DFT results

* HfGa2-type TiAl₂, palladium substituting for aluminum (next to 8 Al and 4 Ti), site fraction 1/16: MACE-MPA-0 (machine-learned potential) energy of substitution -0.75 eV
* TaWMo₄Al₂ (R3̄m): SOGGA DOS near EF (about ±0.2 eV) 0.893 states/eV per atom
* UMnO₄ (Imma): PBE0 (remark: doubtful) calculated maximum bandgap in the neighbourhood of the Fermi energy 1.777 eV
* TaMoS₃Se (Cm), 2D sheet, 2 monolayers: HSE06+D3(BJ) DOS near EF (about ±0.2 eV) 0.326 states/eV per atom
* (101̄0) Cd₆SSe₅ surface (P31m), slab thickness = 19.2 Å: GGA-PBEsol EA 4.66 eV
* Nb₄MoCN₄ (P3m1), neutral missing molybdenum atom, supercell of 40 atoms: r²SCAN DOS near EF (about ±0.4 eV) 0.282 states/eV per atom
* Sc₃GaAl₂N₆ (Pm), neutral scandium-on-aluminum antisite (site 2 of 2), 24 atoms per supercell, pure elements as reference: SevenNet-l3i5 (machine-learned potential) formation enthalpy -1.41 eV
* (101) Ra₂TeH₂ surface (I4/mmm), slab thickness = 8.5 Å: PET-MAD-S 1.6 (machine-learned potential) surface energy per unit area 0.48 J/m²
* α-FeSi₂, sodium substituting for iron, 25% Na-doped: DFT-LDA DOS near EF (about ±0.4 eV) 0.472 states/eV per atom, near-EF spin polarization 9.17 %, net magnetic moment of the simulation cell (spin only) 0.892 Bohr magnetons, largest atomic spin magnetic moment 0.427 Bohr magnetons
* Sn2Si3C2Ge3 (C2), In substituting for Sn, 1 in 6: HSE calculated maximum bandgap in the neighbourhood of the Fermi energy 0.312 eV, calculated ε(lowest unoccupied) − ε(highest occupied) 0.000 eV
* TiNb₂Si₆ (C222), arsenic substituting for silicon (next to 4 Nb, 9 Si and 1 Ti), site fraction 1/24: r²SCAN lattice parameter a 4.769 Å, b 8.292 Å, unit-cell edge length c 6.573 Å, mean dopant–neighbour distance over the 14 closest atoms 2.873 Å, lattice volume change on a per-atom basis 0.436 %
* (100) Ba₂CaReO₆ surface (I4/m), slab thickness = 8.8 Å: GGA-PBEsol surface energy per unit area 0.99 J/m²